Simulation summary

SnLa$_2$Br$_8$ (C2/m, #12) | r2SCAN + spin-orbit coupling | r2SCAN+SOC band gap: 2.68 eV
Al$_2$FeSc$_6$ (P$\bar{6}$2m, #189) | r2SCAN | Fe local moment: -2.14 Bohr magnetons | Al local moment: -0.05 Bohr magnetons